DFT results

* ordered Al0.375Ga0.625N [I-4m2]: PW91 (remark: doubtful: it includes the strain energy of another functional's geometry) energy of mixing from GaN and AlN in the F-43m structure 2.817 meV/atom